Within HSE06, the (10-10) surface of Ni5Si (P-62m) (3.7 Å film) is found to have a net magnetization of 0.7 μB/atom. Within r2SCAN, the (010) surface plane of Zn₃CdS₃Se (Cm) (7.8 Å film) is found to have a theoretical bandgap energy of 2.8 eV. Within r2SCAN, Ti substituting for Nb (site 2 of 5) in Nb5CrCN5 (Pm) (1 in 10) (remark: not the ground state) is found to have a N(E) within ~0.4 eV of E_F of 0.375 states/eV per atom, a spin polarization around the Fermi energy of 6.46 %, a total spin moment per cell of 5.785 Bohr magnetons and a largest atomic spin magnetic moment of 2.744 Bohr magnetons. Nb substituting for Ti in titanium disilicide (P3₂12) (1 in 9) was studied in r2SCAN+SOC (remark: doubtful: it includes the strain energy of another functional's geometry), where its substitution energy equals -0.2 eV. Br substituting for Se (next to 3 W) in WTaS₂Se₂ (R3m) (1 in 8) was studied in rVV10 (remark: doubtful: the average over energy may be far from the value at the Fermi level itself, and can even change the other way), where its N(E) within ~0.4 eV of E_F equals 0.435 states/eV per atom. The (100) surface plane of CuRbFCl₂ (I4/mcm) (3.6 Å film) was studied in PBEsol, where its vacuum work function equals 6.0 eV. Within PBEsol, the strontium lanthanum oxide Sr₂La₂O₅ (Cmce) is found to have a Debye temperature Θ_D from the average sound velocity of 366.2 K. Within MACE-MPA-0 (machine-learned potential), Sn substituting for In (3-fold site) in Ir-In compound IrIn₃ (Cmcm) (1 in 18) is found to have a substitution energy of 0.1 eV. Within PBEsol, the sodium silver chloride NaAg₂Cl₃ (I4/mmm) is found to have a Debye temperature Θ_D from the average sound velocity of 192.2 K. Ti2WCu4Al (P21/m) was studied in HISS, where its N(E) within ~0.4 eV of E_F equals 0.370 states/eV per atom. Within HSE06, the (110) surface plane of CsCl-type IrSc (6.8 Å film) (remark: doubtful: it includes the strain energy of another functional's geometry) is found to have an E_surf of 2.1 J/m². Au substituting for Ir (14-fold site) in Zr-Ir compound Zr₃Ir₄ (R3̄) (1 in 16) was studied in WC, where its N(E) within ~0.4 eV of E_F equals 0.585 states/eV per atom. Within HSE06, the (110) surface plane of La-Y-Ag-Cu compound LaYAgCu (P4mm) (7.5 Å film) is found to have a N(E) within ~0.2 eV of E_F of 0.668 states/eV per atom. Within MACE-MPA-0 (machine-learned potential), the rubidium sodium arsenide Rb₂NaAs (P6₃/mmc) is found to have a bulk modulus B of 11 GPa. Within HSE06, Ge substituting for Si in ZrSi₂O₆ (C2/c) (1 in 8) is found to have a theoretical widest gap in the density of states around E_F of 6.821 eV and a theoretical energy of the lowest unoccupied state relative to the highest occupied state of 6.821 eV. A neutral O vacancy (next to 1 Ga) in Sr4RuGaO8 (Cmmm) (28-atom cell) was studied in HSE12s (remark: not the ground state), where its theoretical energy of the lowest unoccupied state relative to the highest occupied state equals 2.098 eV, its total spin moment per cell equals 4 Bohr magnetons and its largest atomic spin magnetic moment equals 1.348 Bohr magnetons.